DFT results

compound, symmetry, case, theory, result
Cu5 Ir1 Ni6, Immm, -, optPBE-vdW, magnetic moment per atom 0.09 μ_B/atom
Nb1 Ni2, I4/mmm, "(001) surface plane, 11.7 Å film", HSE06, "near-Fermi-level density of states (DOS, window half-width ≈ 0.2 eV) 0.391 states/eV per atom"